{"formula": "bare Ru(0001) versus amorphous Si3N4 with 4.3 F and 4.3 NH per nm²", "case": "initial uptake of tricarbonyl(trimethylenemethane)ruthenium after the inhibitor aniline (100 Pa; a layer with a one-molecule gap in each cell wherever it stays), precursor at 10 Pa", "xc": "transition-state theory on optB88-vdW//r²SCAN+rVV10 (no better than guessing on published processes)", "remark": "r2SCAN+rVV10 missed its lab check on sticking probabilities; first steps on ideal surfaces, not a film's selectivity; one patch of a glass that a learned potential made; the slab has a lower form; this approach missed its lab check on selectivity; uptake on Ru(0001) may be too high; uptake on fluorinated Si3N4 may be too low", "log10 of the uptake rate on Ru(0001) over that on fluorinated Si3N4 (150 °C)": 12.7}